Simulation summary

harmonic transition-state theory on RPBE//rev-vdW-DF2 predicts that the reaction cyclo[CH(SiH2)CHCHCHCH]* → (Cp)* + SiH2* on Si-terminated NiSi2(111) has a log10 of the rate constant of the forward reaction in s⁻¹ at 200 °C of 2.9, a log10 of the rate constant of the forward reaction in s⁻¹ at 300 °C of 5.0, a log10 of the rate constant of the forward reaction in s⁻¹ at 400 °C of 6.5 and a log10 of the reverse rate constant in s⁻¹ at 300 °C, per site at unit coverages of 4.7. harmonic transition-state theory on r2SCAN+rVV10//rev-vdW-DF2 predicts that Ru(CH3)(CO)(a) → Ru(CH3)(a) + CO(a) on the ruthenium (0001) surface (remark: the same calculation in rev-vdW-DF2 missed its lab check on barriers) has a log10 of the rate constant of the forward reaction in s⁻¹ at 200 °C of 10.0, a log10 of the rate constant of the forward reaction in s⁻¹ at 300 °C of 10.6, a log10 of the rate constant of the forward reaction in s⁻¹ at 400 °C of 11.0 and a log10 of the reverse rate constant in s⁻¹ at 300 °C, per site at unit coverages of 8.8. harmonic transition-state theory on rev-vdW-DF2 predicts that the H-transfer step from adsorbed CCHCH2CCCH2CHC to the Rh(211) surface, CCHCH2CCCH2CHC* → CCHCH2CCCHCHC* + H* (remark: this method missed its lab check on barriers) has a log10 of the rate constant of the forward reaction in s⁻¹ at 200 °C of 8.4, a log10 of the rate constant of the forward reaction in s⁻¹ at 300 °C of 9.3, a log10 of the rate constant of the forward reaction in s⁻¹ at 400 °C of 9.9 and a log10 of the reverse rate constant in s⁻¹ at 300 °C, per site at unit coverages of 3.7. harmonic transition-state theory on rev-vdW-DF2 gives the reaction CuCl* → Cu* + Cl* on Al-terminated θ-CuAl2(001) (remark: this method missed its lab check on barriers; the surface itself rearranges; no saddle, as the path falls straight to the products) a log10 of the rate constant of the forward reaction in s⁻¹ at 200 °C of 10.4, a log10 of the rate constant of the forward reaction in s⁻¹ at 300 °C of 10.8, a log10 of the rate constant of the forward reaction in s⁻¹ at 400 °C of 11.0, a log10 of the reverse rate constant in s⁻¹ at 300 °C, per site at unit coverages of 10.7 and a reactive sticking coefficient at 300 °C (log10) of 0.0. harmonic transition-state theory on rev-vdW-DF2 gives the reaction cyclo[CCHCHCHCH]* → CHCHCHCCH* on Al-terminated RuAl(100) (remark: this method missed its lab check on barriers) a log10 of the rate constant of the forward reaction in s⁻¹ at 200 °C of -6.2, a log10 of the rate constant of the forward reaction in s⁻¹ at 300 °C of -2.8, a log10 of the rate constant of the forward reaction in s⁻¹ at 400 °C of -0.4 and a log10(k_−1/s⁻¹), reverse step, T = 300 °C of 3.9. harmonic transition-state theory on RPBE//rev-vdW-DF2 predicts that the elementary step *N(CH3)2 + *H2O → *HN(CH3)2 + *OH on the Mo(110) surface has a log10 of the forward rate constant in s⁻¹ at 200 °C, per site at unit coverages of 8.4, a log10 of the forward rate constant in s⁻¹ at 300 °C, per site at unit coverages of 9.0, a log10 of the forward rate constant in s⁻¹ at 400 °C, per site at unit coverages of 9.5 and a log10 of the reverse rate constant in s⁻¹ at 300 °C, per site at unit coverages of 4.5. harmonic transition-state theory on rev-vdW-DF2 predicts that the dissociation of adsorbed CH3CCCCH2 into adsorbed CH2CCCCH2 and adsorbed H on the Ru/Si-terminated (110) surface of CsCl-type RuSi (remark: this method missed its lab check on barriers) has a log10 of the rate constant of the forward reaction in s⁻¹ at 200 °C of 5.7, a log10 of the rate constant of the forward reaction in s⁻¹ at 300 °C of 6.9, a log10 of the rate constant of the forward reaction in s⁻¹ at 400 °C of 7.8 and a log10 of the reverse rate constant in s⁻¹ at 300 °C, per site at unit coverages of 8.2. harmonic transition-state theory on rev-vdW-DF2 gives SiH3Cl(ads) → SiH2Cl(ads) + H(ads) on tetragonal MoSi2(112) (Si termination, Si precoverage 16.9 nm⁻²) (1.24 nm² surface supercell) (remark: this method missed its lab check on clean surfaces' barriers; the surface itself rearranges; the layer rearranges into a lower form than its reference; the layer has a lower arrangement that the search missed; counts from the reactant's rearranged layer) a log10 of the rate constant of the forward reaction in s⁻¹ at 200 °C of 8.7, a log10 of the rate constant of the forward reaction in s⁻¹ at 300 °C of 9.2, a log10 of the rate constant of the forward reaction in s⁻¹ at 400 °C of 9.6 and a log10 of the reverse rate constant in s⁻¹ at 300 °C, per site at unit coverages of -1.0.